Calculated properties

DFT-HSE06 run on triclinic Ge4Se3S (P-1, No. 2), N replacing Se (NSe), site multiplicity 2, Wyckoff letter i, coordinates 0.3, 0.81, 0.85 (remark: further charges may be stable) finished: transition level above valence band (0/-1) = 0.11 eV, transition level below conduction band (0/-1) = 1.35 eV
DD-RSH-CAM run on trigonal TiCaTeO6 (P312, No. 149), antisite Ti on the Te sublattice (TiTe) finished: transition level above valence band (0/-2) = 2.94 eV, transition level below conduction band (0/-2) = 3.06 eV
DFT-HSE06 run on corundum (aluminium oxide), Cl replacing O neighboring Si replacing Al (ClO–SiAl) finished: transition level above valence band (+2/0) = 6.08 eV, transition level below conduction band (+2/0) = 2.02 eV, transition level above valence band (0/-1) = 7.21 eV, transition level below conduction band (0/-1) = 0.90 eV
r2SCAN with HSE06 band edges run on monoclinic CuLaSe2 (P21/c, No. 14), Mg replacing La (MgLa) (remark: further charges may be stable) finished: transition level above valence band (+1/-1) = 0.06 eV, transition level below conduction band (+1/-1) = 1.66 eV
DFT-HSE06 run on tetragonal Ti2Tb2O5S2 (I4/mmm, No. 139), N replacing S (NS) (remark: 4f levels left out) finished: transition level above valence band (+3/+2) = 0.50 eV, transition level below conduction band (+3/+2) = 1.39 eV
DFT-HSE06 run on rhombohedral BaZr(BO3)2 (barium zirconium borate) (R-3, No. 148), Al replacing Zr (AlZr) (remark: further charges may be stable) finished: transition level above valence band (0/-1) = 0.89 eV, transition level below conduction band (0/-1) = 5.16 eV
r2SCAN with HSE06 band edges run on gittinsite (ZrCaSi2O7), antisite Ca on the Zr sublattice (CaZr) finished: transition level above valence band (-1/-2) = 2.29 eV, transition level below conduction band (-1/-2) = 4.30 eV
r2SCAN with HSE06 band edges run on ZnO (F-43m), C on O's site finished: transition level above valence band (+1/0) = 1.29 eV, transition level above valence band (0/-1) = 2.28 eV, transition level below conduction band (0/-1) = 0.12 eV